{"formula": "interstitial H in a-InGaZnO4 cooled at a rate of 3 K ps⁻¹", "xc": "HISS", "remark": "a learned potential made the glass; not checked against measurements", "standard deviation over sites of the (+1/-1) transition level (only hydride configurations counted for charge -1) [eV]": 0.17}